Formula; Space group; System; Theory; Remark; Result
indium tellurate; P4_2/mnm; -; r2SCAN+rVV10; -; atomic volume 12 Å3/atom
U2SiAs; C2/m; -; DFT-r2SCAN; -; "crystal density 10.26 g cm⁻³; cohesive energy 5.39 eV/atom; DOS at the Fermi level 0.51 per eV per atom"
LiNb3O3(111); Pm-3m; -; DFT-r2SCAN; -; surface energy 1.5 J m⁻²
H2Mg3O4; R-3m; -; evGW0; -; calculated band gap 8.0 eV
HF with O=C(O)C(F)Cl, 230 °C, 5000 Pa; -; -; B3LYP-D3(BJ); the pressure is the additive's, beside 1,000 Pa of HF; "helper saddle energy (nitride) -0.42 eV; ETS (additive-assisted, on oxide) 0.21 eV"
cesium magnesium triiodide; P6_3/mmc; ion: Mn2+; r2SCAN+U, scaled to measurement; -; Eem(Mn²⁺) from r²SCAN+U 1.84 eV
TlBi2O2Cl5; C2221; -; HSE06+D3; -; magnetic moment per atom 0.0 μ_B/atom
ErAcAl4; P6/mmm; -; DFT-r2SCAN; -; formation energy per atom -0.5 eV/atom